* rutile TiO2 (space group P42/mnm), C on Ti's site, with the pure elements as reservoirs: r²SCAN with HSE06 band edges (remark: not checked against measurements) midgap formation energy 7.19 eV, favoured charge state with the Fermi energy at the middle of the band gap 0.00 e
* ZrO2 (space group P42/nmc), Er on Zr's site, with the pure elements as reservoirs: HSE (remark: a hybrid suits this metal reservoir poorly; the guest's 4f shell is frozen; not checked against measurements) midgap formation energy 0.80 eV, favoured charge state with the Fermi energy at the middle of the band gap -1 e, charge-state -1 formation energy (EF at the VB maximum) 3.67 eV
* monoclinic HfO2 (space group P21/c), H on O's site, on the 4e site with 3 Hf + 1 O neighbours at a mean 2.19 Å, with the pure elements as reservoirs: HSE (remark: not checked against measurements) midgap formation energy 3.80 eV, favoured charge state with the Fermi energy at the middle of the band gap 1 e, charge-state +1 formation energy (EF at the VB maximum) 0.95 eV, charge-state 0 formation energy (EF at the VB maximum) 6.22 eV, charge-state -1 formation energy (EF at the VB maximum) 11.63 eV
* 2H-WS2 (space group P63/mmc), point defect Zn_{W}, using elemental reference phases for the atomic chemical potentials: r²SCAN+rVV10 with HSE06 band edges (remark: a lower state may be missing; not checked against measurements) midgap formation energy 4.62 eV, favoured charge state with the Fermi energy at the middle of the band gap -1 e
* 3C-SiC (space group F-43m), Mo on C's site, with the pure elements as reservoirs: HSE (remark: a hybrid suits this metal reservoir poorly; not checked against measurements) midgap formation energy 7.23 eV, favoured charge state with the Fermi energy at the middle of the band gap 2 e, charge-state +2 formation energy (EF at the VB maximum) 5.00 eV, charge-state +1 formation energy (EF at the VB maximum) 6.18 eV, charge-state 0 formation energy (EF at the VB maximum) 7.98 eV
* 2H-WSe2 (space group P63/mmc), point defect Re_{W}, using elemental reference phases for the atomic chemical potentials: HSE (remark: a hybrid suits this metal reservoir poorly; not checked against measurements) midgap formation energy 1.21 eV, favoured charge state with the Fermi energy at the middle of the band gap 1 e, charge-state +1 formation energy (EF at the VB maximum) 0.45 eV, charge-state 0 formation energy (EF at the VB maximum) 1.47 eV, charge-state -1 formation energy (EF at the VB maximum) 2.90 eV
* GaP, point defect Ge_{Ga}, using elemental reference phases for the atomic chemical potentials: rev-vdW-DF2 with HSE06 band edges (remark: not checked against measurements) midgap formation energy 1.21 eV, favoured charge state with the Fermi energy at the middle of the band gap 1 e
* 2H-MoSe2 (space group P63/mmc), point defect H_{Se}, using elemental reference phases for the atomic chemical potentials: r²SCAN+rVV10 with HSE06 band edges (remark: not checked against measurements) midgap formation energy 2.55 eV, favoured charge state with the Fermi energy at the middle of the band gap 0.00 e
* cubic SrTiO3 (space group Pm-3m), W on Ti's site, with the pure elements as reservoirs: rev-vdW-DF2 with HSE06 band edges (remark: not checked against measurements) midgap formation energy 0.95 eV, favoured charge state with the Fermi energy at the middle of the band gap 2 e
* InAl7N8 (space group Cm), Cr on In's site, an ordered alloy, with the pure elements as reservoirs: rev-vdW-DF2 with HSE06 band edges (remark: not checked against measurements) midgap formation energy -1.06 eV, favoured charge state with the Fermi energy at the middle of the band gap 1 e
* AlSb, point defect N_{Sb}, using elemental reference phases for the atomic chemical potentials: HSE (remark: not checked against measurements) midgap formation energy 0.85 eV, favoured charge state with the Fermi energy at the middle of the band gap 0.00 e, charge-state 0 formation energy (EF at the VB maximum) 0.85 eV, charge-state -1 formation energy (EF at the VB maximum) 2.17 eV, charge-state -2 formation energy (EF at the VB maximum) 3.79 eV
* rutile GeO2, point defect Al_{Ge}, using elemental reference phases for the atomic chemical potentials: rev-vdW-DF2 with HSE06 band edges (remark: not checked against measurements) midgap formation energy -3.01 eV, favoured charge state with the Fermi energy at the middle of the band gap -1 e
* alpha-GeSe, point defect Ti_{Ge}, using elemental reference phases for the atomic chemical potentials: HSE (remark: a hybrid suits this metal reservoir poorly; not checked against measurements) midgap formation energy -1.30 eV, favoured charge state with the Fermi energy at the middle of the band gap 0.00 e, charge-state +1 formation energy (EF at the VB maximum) -1.87 eV, charge-state 0 formation energy (EF at the VB maximum) -1.30 eV, charge-state -2 formation energy (EF at the VB maximum) 1.34 eV
* GeSi3 (space group P-4m2), Zr on Si's site, an ordered alloy, on the 2g site with 2 Si + 2 Ge neighbours at a mean 2.38 Å, with the pure elements as reservoirs: rev-vdW-DF2 with HSE06 band edges (remark: not checked against measurements) midgap formation energy 1.83 eV, favoured charge state with the Fermi energy at the middle of the band gap 0.00 e
* As2Se3 (space group C2/m), point defect Y_{As}, at the 4i position with 6 Se nearest neighbours, average bond length 2.68 Å, with elemental reservoirs: rev-vdW-DF2 with HSE06 band edges (remark: not checked against measurements) midgap formation energy -4.12 eV, favoured charge state with the Fermi energy at the middle of the band gap 0.00 e
* ZnO, point defect Bi_{Zn}, using elemental reference phases for the atomic chemical potentials: r²SCAN with HSE06 band edges (remark: not checked against measurements) midgap formation energy 1.45 eV, favoured charge state with the Fermi energy at the middle of the band gap 1 e